We ran RPBE on Cu substituting for Si at the (111) twin boundary in MnP-type NiSi (one solute atom per 1.14 nm²) (remark: not checked against measurements) and found that its minimum segregation energy over all sites, relative to a substitutional site in bulk NiSi (negative if bound) is 0.05 eV.